DFT results

Ca4P6N12Te (I-43m), metal: Al, role: anode; r2SCAN; mean discharge potential against aluminum with a lower cut-off of 0.05 V 0.65 V; specific capacity for aluminum down to 0.05 V 2004 mAh/g; ΔV/V (Al half-cell, discharged to 0.05 V) 77 %